At the PBEsol level, CrFePt6 in P4/mmm shows a density of states within about 0.4 eV of the Fermi energy of 1.220 states/eV per atom, a spin polarization around the Fermi energy of 11.45 % and a largest on-site spin moment of 3.242 μ_B.
At the HSE06 level, a CrAsTe(100) slab in Pca2_1 (12.6-Å-thick slab) shows an ionization potential (IP) of 5.28 eV.
At the HSE06 level, the (001) surface of Sr5Ga2 in C2/c (8.1 Å film) shows a density of states within about 0.2 eV of the Fermi energy of 0.862 states/eV per atom.
According to PBEsol, a LaZnAl(100) slab in Imm2 (6.9-Å-thick slab) has a WF of 3.41 eV.